First-principles data

compound & space group & functional & remark & energy of mixing from MgTe and CaTe in the F-43m structure [meV/atom] \\
\hline
tetragonal CaMgTe₂ & P4̄m2 & PET-OMat-S (machine-learned potential) & doubtful: the cell and its end members may not have kept one structure & 22.29 \\
Ca3MgTe4 & P-43m & hybrid DFT (HSE06) & doubtful: it includes the strain energy of another functional's geometry & 17.13 \\